RbUNbO6 (Imma) by r2SCAN meta-GGA => closest Nb–O contact distance 1.95 Å, closest U–O contact distance 2.05 Å, closest Rb–O contact distance 3.18 Å
Sc4MgSnC2 (P-6m2) by r2SCAN meta-GGA => net magnetization 0.00 Bohr magnetons per atom
NaTlSr2Br6 (R3) by r2SCAN with spin–orbit coupling => SOC-induced valence-band spin splitting 25 meV, valence-band spin-splitting coefficient α 0.11 eV Å, energy separation of the spin-split conduction bands 20 meV, conduction-band spin-splitting coefficient α 0.26 eV Å
Fr2CrI4 (I4/mmm) by r2SCAN+U+rVV10 => net magnetization 0.57 Bohr magnetons per atom
LaEuAl3O7 (P2_1) by r2SCAN meta-GGA => μ_0M_s 0.50 T
CaMgSnO4 (Imma) by r2SCAN meta-GGA => average Bader volume per Ca atom 13.3 Å^3, average Bader volume per Mg atom 4.9 Å^3, average Bader volume per Sn atom 10.2 Å^3, average Bader volume per O atom 15.8 Å^3
Rb3H2(BH4) (Cmc21) by HSE06 hybrid DFT => computed electronic band gap 4.51 eV
Fe7Zn (Fm-3m) by r2SCAN meta-GGA => CIELAB lightness 81, a* value -1, colour coordinate b* 6, CIELAB chroma C* 6
ScMgPdGa (F-43m) by r2SCAN meta-GGA => ε1 at 633 nm -4.7, imaginary dielectric function ε2(633 nm) 7.6
Tl2CdZnBr6 (P1) by r2SCAN+rVV10 => computed spin-orbit-corrected direct band-gap energy 3.35 eV
MgPd4In3 (I4/mmm) by r2SCAN meta-GGA => abs. cross section per particle volume (small sphere in water, 400–700 nm) 35 μm²/μm³, abs. cross section per particle volume (small sphere in water, 700–1350 nm) 1.6 μm²/μm³
BaNiAl4 (Cmcm) by r2SCAN meta-GGA => modulus of rigidity (G) 48.3 GPa, Young modulus 114 GPa, Poisson ratio 0.18, density 4.17 g cm⁻³, bulk modulus 58.0 GPa, universal anisotropic index 0.29